DFT-r2SCAN predicts that Sc₄Hf₃Ge₂N₁₀ (space group P3̄m1) has a volume of 12 Å³/atom.

r2SCAN+rVV10 gives PdBr₂ (space group P2₁/c) a lattice thermal conductivity along a at 300 K by the Boltzmann equation in r2SCAN of 0.97 W/(m K), a lattice thermal conductivity along b at 300 K by the Boltzmann equation in r2SCAN of 1.35 W/(m K), a lattice thermal conductivity along c at 300 K by the Boltzmann equation in r2SCAN of 1.98 W/(m K), a free path beyond which half of the heat is carried at 300 K by the Boltzmann equation in r2SCAN of 17.9 nm, a mean lattice thermal conductivity with one isotope of each element at 300 K by the Boltzmann equation in r2SCAN of 1.43 W/(m K) and a share of the heat-carrying phonons' scattering that is by four-phonon collisions at 300 K by the Boltzmann equation in r2SCAN of 12.7 %.